Simulation summary

clean Mo(110) compared with amorphous SiO₂ with an OH density of 4.1 nm⁻², initial uptake of MoCl5 with no inhibitor, p_precursor = 10 Pa
functional: transition-state theory on r²SCAN+rVV10 (no better than guessing on published processes)
remark: this method missed its lab check on sticking probabilities; first steps on ideal surfaces, not a film's selectivity; one patch of a glass that a learned potential made; the slab has a lower form; this approach missed its lab check on selectivity; uptake on Mo(110) may be too high; uptake on SiO2 may be too low
log10 of the uptake rate on Mo(110) over that on SiO2 (250 °C): 1.0
log10 of the uptake rate on Mo(110) over that on SiO2 (400 °C): 1.8
log10 of the uptake rate on Mo(110) over that on SiO2 (550 °C): 2.2